We ran PBE+D3(BJ) on neutral H in an interstitial position (H_i) in hexagonal close-packed aluminium (pure-element reservoirs, 36-atom supercell) (remark: doubtful: it includes the strain energy of another functional's geometry) and found that its defect formation energy is 0.66 eV. When WMo2 [P-3m1] is calculated with LAK, the density of states within about 0.4 eV of the Fermi level is 0.502 states/eV per atom. When GeSi2N4(010) surface [P21/m] (t_film = 7.4 Å) is calculated with rSCAN (remark: doubtful: it includes the strain energy of another functional's geometry), the surface energy is 2.72 J/m². When Zr2CO [R-3m] is calculated with DFT-PBEsol, the density of states within about 0.4 eV of the Fermi level is 0.302 states/eV per atom.